According to WC, barium incorporated on the lanthanum sublattice in Ge3LaV (space group P6_3/mmc) (1 out of 6) (remark: doubtful: it includes the strain energy of another functional's geometry) has a substitutional energy of 0.8 eV.
According to DFT (r2SCAN), phosphorus incorporated on the germanium sublattice (next to 1 Ge and 3 Sn) in Ge3Si2Sn (space group P3m1) (1 out of 12) (remark: doubtful: it includes the strain energy of another functional's geometry) has a substitutional energy of 0.2 eV.
According to DFT (PBE), silicon incorporated on the phosphorus sublattice in Cs2PSTi (space group P2/m) (1 out of 5) has a substitutional energy of 1.2 eV.
According to PET-OMat-S (machine-learned potential), tin incorporated on the antimony sublattice in As2Ga3Sb (space group P3m1) (1 out of 4) has a substitutional energy of 0.6 eV.
According to PBEsol+D3, Zn substituting for B in RbMgBO3 (space group P63/mmc) (1 in 6) (remark: doubtful: it includes the strain energy of another functional's geometry) has a substitutional energy of 5.2 eV.
At the PET-MAD-S 1.6 (machine-learned potential) level, zinc incorporated on the gallium sublattice in ordered In0.5Ga0.5 (space group Pm-3m) (1 out of 16) shows a substitutional energy of 0.1 eV.
According to PET-MAD-S 1.6 (machine-learned potential), arsenic incorporated on the sulfur sublattice in N2SZr2 (space group C2/m) (doped at 1 in 7, biaxially strained by +2.4% in the (11-20) plane) has a substitutional energy of 2.6 eV.
At the rev-vdW-DF2 level, Ge substituting for Ga in In3GaP2As2 (space group P-4m2) (1 in 4) (remark: doubtful: it includes the strain energy of another functional's geometry) shows a substitutional energy of 1.0 eV.
According to vdW-DF2, Br substituting for Se (next to 3 Cr) in CrPtSe4 (space group P-3m1) (1 in 16) (remark: doubtful: it includes the strain energy of another functional's geometry) has a substitutional energy of -1.1 eV.
According to optB88-vdW, hafnium incorporated on the lutetium sublattice in half-Heusler LuNiSb (1 out of 8) (remark: doubtful: it includes the strain energy of another functional's geometry) has a substitutional energy of 0.9 eV.
At the DFT (PBEsol) level, silicon incorporated on the phosphorus sublattice in gallium phosphide (GaP) (1 out of 16) shows a substitutional energy of 1.7 eV.
According to SevenNet-l3i5 (machine-learned potential), In substituting for Sn in NbSnS2 (space group P63/mmc) (1 in 8) has a substitutional energy of -0.1 eV.
According to DFT (PBE), indium incorporated on the germanium sublattice (5-fold site) in Ge3IrLa (space group I4mm) (1 out of 15) has a substitutional energy of 0.8 eV.
According to PET-OMat-S (machine-learned potential), nitrogen incorporated on the carbon sublattice (site 2 of 4) in C4NbSi3 (space group P3m1) (1 out of 16) has a substitutional energy of -1.7 eV.
At the PW91 level, gallium incorporated on the tin sublattice in HgMg6Sn (space group P4/mmm) (1 out of 4) (remark: doubtful: it includes the strain energy of another functional's geometry) shows a substitutional energy of 0.2 eV.
At the DFT (PBEsol) level, Nb substituting for Hf in HfZrGeTiO8 (space group I-4) (1 in 4) (remark: doubtful) shows a substitutional energy of 3.5 eV.
At the DFT (LDA) level, oxygen incorporated on the fluorine sublattice (next to 1 Hg) in Cs2F4Hg (space group I4/mmm) ((001) biaxial strain ε∥ = -1.5% (ordered-cell indexing), 1 of 20 sublattice sites) shows a substitutional energy of 3.6 eV.
According to DFT (PBE), carbon incorporated on the nitrogen sublattice in gallium nitride (GaN) (1 out of 18) has a substitutional energy of 3.4 eV.
At the PET-OMat-S+D3(BJ) (machine-learned potential) level, germanium incorporated on the tin sublattice in ordered Sn0.2Si0.8C (space group R3m) (1 out of 4) shows a substitutional energy of -1.8 eV.
At the DFT (PBEsol) level, Ta substituting for Nb in NbO (space group Pm-3m) (1 in 12) shows a substitutional energy of 0.1 eV.
According to DFT (r2SCAN), calcium incorporated on the potassium sublattice in ordered KTa0.5Nb0.5O3 (space group Fm-3m) (1 out of 8) (remark: doubtful: the cell's symmetry or starting geometry may have kept it from a lower structure) has a substitutional energy of -2.0 eV.
According to PET-OMat-S (machine-learned potential), platinum incorporated on the palladium sublattice in BeF6Pd (space group R-3) (1 out of 4) has a substitutional energy of -0.4 eV.
At the DFT (PBE) level, niobium incorporated on the titanium sublattice in titanium nitride (TiN) (1 out of 16) (remark: doubtful) shows a substitutional energy of 1.5 eV.
At the MS2 level, nitrogen incorporated on the oxygen sublattice (next to 4 Sn) in ordered Sn0.5Ge0.5O (space group P4/nmm) (1 out of 16) (remark: doubtful: it includes the strain energy of another functional's geometry) shows a substitutional energy of 3.9 eV.